Computed values

MoO2Cl2 adsorbed on a full inhibitor layer of hexamethyldisilazane (bound by SiMe3(NHSiMe3) + H* → SiC3H9* + SiC3H11N; 2.8 per nm²) on amorphous SiO2 with 4.1 OH/nm² (1.45 nm² cell, gas at 10 Pa) was studied in transition-state theory on rev-vdW-DF2//r2SCAN+rVV10 (remark: not checked against measurements; one patch of a glass that a learned potential made; the slab has a lower form; with estimated vibrations), where its log10 of the equilibrium fractional coverage by the intact molecule, ignoring reactions (400 °C) equals -10.9.

Within rev-vdW-DF2, the reaction (EtCp)* → cyclo[C(CHCH3)CHCHCHCH]* + H* on Si-terminated IrSi(011) (axes b < a < c) is found to have a C-H distance in the transition state (breaking bond) of 1.41 Å, a magnitude of the transition state's imaginary frequency (rigid slab) of 746 cm-1, a net Bader charge on the adsorbate in the transition state of -0.81 e and a zero-point correction to the forward barrier of -0.16 eV.

Within LAK on r2SCAN geometries, an H on metal at interstitial H (charge -1) in amorphous indium-gallium oxide (2:1 In:Ga) (remark: such values missed their lab check, which had only other elements; a learned potential made the glass; some sites include a lasting rearrangement of the glass; most sites probably have a lower form) is found to have a size of the quadrupole coupling C_Q of ²H (mean over 8 sites) of 0.056 MHz, a size of the quadrupole coupling C_Q of ²H (lowest of 8 sites) of 0.036 MHz, a size of the quadrupole coupling C_Q of ²H (highest of 8 sites) of 0.083 MHz and a scatter (1σ) of the size of the quadrupole coupling C_Q of ²H (over 8 sites) of 0.017 MHz.

Interstitial H in zinc-blende AlAs [F-43m] (in its lowest form at each charge) was studied in HSE06 (remark: not checked against measurements), where its lowest principal value of the elastic dipole (positive if it expands the crystal) (charge -1, Fermi level at the valence band top) equals -2.1 eV, its middle principal value of the elastic dipole (positive if it expands the crystal) (charge -1, Fermi level at the valence band top) equals 0.7 eV and its highest principal value of the elastic dipole (positive if it expands the crystal) (charge -1, Fermi level at the valence band top) equals 1.7 eV.

Within PBEsol on r2SCAN+rVV10 geometries, a vacuum-separated HfO2 (101) slab containing 3 cation planes and constructed from the tetragonal structure (space group P42/nmc) (indexed on a 3.6 × 3.6 × 5.2 Å cell, with 4 H2O taken up on each face per 45 Å² cell) (remark: not checked against measurements; it may have no barrier to the lower form; only metastable) is found to have an energy relative to the bulk monoclinic (P21/c) phase and free H2O at 0 K of -27.7 meV per cation.

Within HISS, beryllium incorporated on the carbon sublattice in 4H-silicon carbide (on the quasi-cubic site of C, net spin 2 μB at charge +2 and 3 μB at charge +1, in a metastable form at charge +2) (remark: it has rearranged away from the named sites; one charge is never the lowest (negative U); such values missed their lab check) is found to have a relaxation energy (charge +2, from the geometry of charge +1) of 1.11 eV and a relaxation energy (charge +1, from the geometry of charge +2) of 1.40 eV.

Within ωB97M(2)//PBE0-D3(BJ), the gas-phase reaction Fe(iPr-amd)3 → Fe(iPr-amd)2 + iPr-amd (iPr-amd: N,N'-diisopropylacetamidinato) (remark: not checked against measurements; a ground state's spin is unsure) is found to have a bond dissociation enthalpy at 298 K of 183.6 kJ/mol.

Within r2SCAN on PBEsol geometries, randomly distributed O interstitials in cubic tantalum (Ta) [Im-3m] (12.0 per 100 lattice sites) is found to have a rough share of the projected density of states at the Fermi level (on Ta) of 100 % and a rough share of the projected density of states at the Fermi level (on O) of 0.0 %.

Within TASK, B2 AuCd [Pm-3m] (remark: not checked against measurements; the lattice has imaginary phonons at 295 K in one or more functionals) is found to have a Fermi surface area summed over both spins of 32.8 Å⁻², a mean Fermi velocity of 16.9 ×10⁵ m/s and a density of states at the Fermi level of 0.230 states/(eV atom).

Within r2SCAN+rVV10, the reaction H* + H* → H2(g) (recombinative desorption) at the two atoms of one dimer (Si-H and Si-H) on otherwise clean 2×1-reconstructed Si(001) under an in-plane strain of +1.5% (2.44 nm² cell) is found to have a zero-point correction to the activation barrier of -0.11 eV and a zero-point correction to the reaction energy (to the separated products) of -0.16 eV.

Within r2SCAN, an O atom (bonded to 2 Ga and 1 Zn at 1.83 to 1.99 Å) in amorphous InGaZnO4 with a low mass density of 4.75 g cm⁻³ (defect-free, quenched sample 3) (remark: such values missed their lab check; a learned potential made the glass) is found to have a quadrupole coupling C_Q of ¹⁷O of 5.29 MHz and a field-gradient asymmetry η of 0.19.

Within ωB97M-V/SMD//B3LYP-D4, the second transition state in the aqueous cleavage of the Si-O bond of Si(OH)3-OH by water (helped by H3PO4) (3 further explicit waters, etchant at 1 mol/L, associative path; at this point: H transfer) is found to have a Si-O Wiberg bond order (bond to the leaving group) of 0.39, an intrinsic atomic orbital charge on the central Si of 1.89 e and an intrinsic atomic orbital charge on the leaving O of -0.70 e.

Within r2SCAN, the 96 O atoms in amorphous phase of In-Ga-Zn-O with 1:3:2 cation stoichiometry (defect-free, quenched sample 2) (remark: not checked against measurements; a learned potential made the glass) is found to have a standard deviation over atoms of the initial-state O 1s shift of 0.38 eV, a lowest initial-state O 1s binding-energy shift (relative to their mean) of -0.84 eV and a highest initial-state O 1s binding-energy shift (relative to their mean) of 1.16 eV.

An O atom (bonded to 3 W of the surface) of adsorbed atomic O on adsorbate-free W(110) (coverage 0.88 per nm²) was studied in r2SCAN on r2SCAN+rVV10 geometries, where its Bader charge of O (ground state) equals -1.16 e, its Bader charge of O (with the core hole, counting its charge) equals -0.78 e and its adsorbate's gain of Bader electrons with the core hole (which overstates the charge transfer) equals 0.63.

gaseous GaF3(thf) (name: trifluoro(tetrahydrofuran)gallium) was studied in ωB97X-D3(BJ), where its shortest Ga-F distance (center to ligand) equals 1.755 Å, its longest Ga-F distance (center to ligand) equals 1.766 Å, its Ga-O distance equals 1.978 Å, its smallest F-Ga-F angle equals 115 degrees, its largest F-Ga-F angle equals 120 degrees and its smallest F-Ga-O angle equals 98 degrees.

Within PBEsol, aluminum-vacancy-assisted migration of aluminum-site platinum in aluminum (Al) (path: the lowest for long-range travel) (remark: this method missed its lab check) is found to have a lowest principal value of the saddle's elastic dipole less the ground state's orientation average (positive if it expands the crystal) of 2.7 eV, a middle principal value of the saddle's elastic dipole less the ground state's orientation average (positive if it expands the crystal) of 4.5 eV and a highest principal value of the saddle's elastic dipole less the ground state's orientation average (positive if it expands the crystal) of 5.9 eV.